1. rs-MgO (16-f.u. supercell, 4 Mg replaced with Be), (111)-oriented film, 0% biaxial epitaxial strain, one SQS supercell, P1 symmetry, apc ≤ bpc ≤ cpc: PBEsol on r²SCAN+rVV10 geometries (remark: this method missed its lab check; for one orientation of the dopants) ion-clamped dielectric constant in the a direction 3.17, bb component of the electronic dielectric tensor 3.18, ε∞ along c 3.17
2. β-Si3N4, selenium at the nitrogen position, N site with Si coordination number 3 and average bond distance 1.73 Å, supercell moment 1 μB for charge 0, 0 μB for charge -1: DD-r²SCAN (remark: one charge is never the lowest (negative U); from an extrapolated curve; such barriers missed their lab check, and real ones can be far lower) hole capture barrier Eb (classical, CCD, initial charge state q = -1) 2.49 eV